Calculated properties

Q: What does r2SCAN+rVV10 give for atomic nitrogen on the bare TiC(100) surface (adsorbate loading of 0.82 per nm²) (remark: this method missed its lab check; a bond of the surface opens)?
A: The adsorption energy (negative if bound) is -5.08 eV and the adsorption energy (against half a free N2 molecule) is -0.29 eV.

Q: What does r2SCAN+rVV10 give for the band of the Ga-O stretch of O bonded to Ga and Zn (mixed with the motion of the slab's own bonds; Zn-O stretch of O bonded to Ga and Zn; one mode per cell) at the reacting site after the step O-H* + O-ZnEt* → (O)2Zn* + C2H6 (earlier: ZnEt2 binds at O-H and loses Et as C2H6) on amorphous InGaZnO4 slab bearing 6.9 OH per square nanometer of surface (cell area 1.2 nm²) (remark: not checked against measurements; one small patch, and a learned potential made the glass; the product may have lower forms)?
A: The infrared intensity (per cell, field normal to the surface) is 24 km/mol.

Q: What does LAK on r2SCAN geometries give for an O atom (bonded to 1 In, 1 Ga and 1 Zn; 3.72 Å from the defect) at an O vacancy (charge +2; the missing O was bonded to 1 Ga and 3 Zn; nearest metals Zn at 2.4 Å, Zn at 2.5 Å, Zn at 2.6 Å, Ga at 2.7 Å and In at 3.1 Å) in In-Ga-Zn oxide (amorphous, 3:2:1 metal atomic ratio) (remark: such values missed their lab check; a learned potential made the glass)?
A: The quadrupole coupling C_Q of ¹⁷O is 4.54 MHz.

Q: What does r²SCAN give for the complex formed by O-site F and O-site F in theta-aluminum oxide (ground-state configuration in each charge state) (remark: the pair may not be bound; not checked against measurements)?
A: The relaxation volume (charge +2, Fermi level at the valence band top) is 3.4 Å³, the relaxation volume (charge +2, Fermi level at the conduction band bottom) is 17.8 Å³, the slope of the formation energy with tensile biaxial strain in the (001) plane (charge +2, Fermi level at the valence band top) is -62 meV/% and the slope of the formation energy with tensile strain under uniaxial stress along [100] (charge +2, Fermi level at the valence band top) is 20 meV/%.

Q: What does PBEsol ΔSCF on r2SCAN+rVV10 geometries give for a C atom (bonded to 3 H and Al; C-Al 1.98 Å) of intact adsorbed AlMe3 on pristine monoclinic HfO2(001) (coverage = 0.95/nm2) (remark: not checked against measurements; the surface is metastable, as it has a lower form; at best metastable, as a reacted form is lower)?
A: The core-level C 1s binding-energy shift (relative to C bonded to 3 H and Al in gaseous AlMe3) is -0.94 eV.

Q: What does LAK on r2SCAN geometries give for an O atom (bonded to 2 Ga and 1 Zn at 1.84 to 1.98 Å) in In-Ga-Zn oxide (amorphous, 2:1:2 metal atomic ratio) (pristine, quenched model 7) (remark: such values missed their lab check; a learned potential made the glass)?
A: The quadrupole coupling C_Q of ¹⁷O is 3.73 MHz.

Task: estimate the r2SCAN+rVV10 result for CO2 adsorbed at the hydroxylated (111) facet of bixbyite-structured In2O3 bearing 3.4 bridging OH groups per nm² (molecular adsorption, coverage 0.56 nm⁻²) (remark: a bond of the surface opens).
Answer: net Bader charge on the adsorbate -0.25 e and vacuum level shift on adsorption 0.26 eV

Task: estimate the optB88-vdW//rev-vdW-DF2 result for the reaction Ir(EtCp)(chd)* → Ir(cyclo[C(CHCH3)CHCHCHCH])(chd)* + H* on Ir(211) precovered with 7.7 NH per nm² (1.82 nm² cell, chd: 1,3-cyclohexadiene) (remark: the same calculation in rev-vdW-DF2 missed its lab check on clean surfaces' barriers; it binds differently on the clean surface; the clean surface's value is doubtful).
Answer: energy of the transition state less that on the clean surface, both relative to the gas 3.70 eV

Task: estimate the r²SCAN result for Ga-site W in ZB gallium arsenide (ground-state configuration in each charge state) (remark: the spin is unsure).
Answer: relaxation volume (charge 0) 3.4 Å³, slope of the formation energy with tensile biaxial strain in the (001) plane (charge 0, minimum over orientations) -26 meV/%, slope of the formation energy with tensile biaxial strain in the (001) plane (charge 0, maximum over orientations) -2 meV/%, slope of the formation energy with tensile strain under uniaxial stress along [110] (charge 0, minimum over orientations) -13 meV/% and slope of the formation energy with tensile strain under uniaxial stress along [110] (charge 0, maximum over orientations) -1 meV/%

Task: estimate the GGA-PBEsol result for polar o-Hf0.5Zr0.5O2 with 12.5% of the cations replaced by Tb and 3.12% of the O sites left vacant as compensation (no applied stress, one quasirandom Hf14Zr14Tb4O62 supercell, lowest-energy route found for polarity inversion of 32 f.u., path unconstrained) (remark: not checked against measurements).
Answer: switching barrier 63.3 meV per formula unit

Task: estimate the HSE06 on r2SCAN geometries result for a Ga atom (bonded to 4 O; 3.11 Å from the defect) at an O vacancy (charge 0; the missing O was bonded to 2 Ga and 1 Zn; nearest metals Ga at 1.4 Å, Ga at 1.6 Å, Zn at 2.4 Å, Ga at 3.1 Å and Ga at 3.3 Å) in amorphous ternary oxide containing gallium and zinc in a mole ratio of 2 to 1 (remark: such values missed their lab check; a learned potential made the glass).
Answer: quadrupole coupling C_Q of ⁷¹Ga -8.3 MHz

Task: estimate the r²SCAN result for CoAl [Pm-3m] (under a constant hydrostatic pressure of 8 GPa, in shear on (110) along [001], other stresses relaxed, stress and strain counted from the hydrostatic state) (remark: run without spin, though a magnetic state lies lower at the highest stress).
Answer: strain enthalpy (at 21% shear strain) 231.0 meV/atom, strain enthalpy (at 24.5% shear strain) 297.8 meV/atom, strain enthalpy (at 28% shear strain) 367.0 meV/atom, strain enthalpy (at 31.5% shear strain) 436.5 meV/atom and strain enthalpy (at 35% shear strain) 505.2 meV/atom